When the neutral O vacancy in triclinic RuP3O9 (P-1) is calculated with DFT (r2SCAN), the change in total supercell magnetisation on introducing a vacancy is 0.00 Bohr magnetons.
We ran r2SCAN+rVV10 on Ge3Se4 (C2/m) and found that its elongation of the equilibrium crystal shape is 1.08, its flatness of the equilibrium crystal habit is 1.17, its surface area fraction of the dominant form on the equilibrium crystal shape is 26 %, its mean surface energy of the equilibrium morphology is 0.30 J m⁻², its energy of formation for a particle 5 nanometres in size is -0.105 eV per atom and its equilibrium crystal shape (ECS) sphericity Ψ is 0.91.
We ran DFT (r2SCAN) on rhombohedral Zn2Rh3O8 (R-3m) and found that its net spin moment is 0.00 μB/atom.
We ran DFT (r2SCAN) on Ni16Pt16Ge6Si24BAs (P1) and found that its average volume per atom is 13.8 A^3/atom.
When cubic ScHfPt2 (Fm-3m) is calculated with DFT (r2SCAN), the net spin moment is 0.00 μB/atom.
We ran r2SCAN+rVV10 on monoclinic Sc3SbSe6 (C2/m) and found that its bulk elastic modulus is 48 GPa.
When orthorhombic Li2Si4O9 (lithium tetrasilicate) (Ccc2) is calculated with DFT (r2SCAN), the crystal density is 2.44 g/cc, the energy relative to competing phases is 6 meV atom⁻¹ and the atomisation energy per atom is 6.06 eV per atom.
We ran DFT (PBEsol) on the (001) surface of monoclinic ZrGe7O16 (C2) and found that its γ_surf is 1.58 J m⁻².
We ran vdW-DF3-opt2 on orthorhombic LiNH2 (lithium amide) (P2_12_12) and found that its crystal density is 1.26 g/cc. Experimentally, LiNH2 (tetragonal, I-4) has a density of 1.178 g/cm³.
When the (120) surface of λ-tantala is calculated with DFT (r2SCAN), the γ_surf is 0.94 J m⁻².
When monoclinic Y12RuTa3O28 (P2) is calculated with DFT (r2SCAN), the net spin moment is 0.00 μB/atom.
When orthorhombic NiTi3O8 (Cmmm) is calculated with r2SCAN+U, the rigidity modulus is 113 GPa and the modulus of elasticity is 292 GPa.
We ran hybrid DFT (HSE06) on tetragonal TiSi2O6 (P4_32_12) and found that its net spin moment is 0.00 μB/atom.
We ran DFT (r2SCAN) on the (10-12) surface of hexagonal Ca5Si3 (P6_3/mcm) and found that its workfunction is 3.13 eV.
We ran r2SCAN+rVV10 on the (001) surface of tetragonal scheelite BVO (I4_1/a) and found that its IP is 7.46 eV.
When the (0001) surface of rhombohedral Cs4NaSnWO3F9 (R3m) is calculated with DFT (r2SCAN), the γ_surf is 0.20 J m⁻².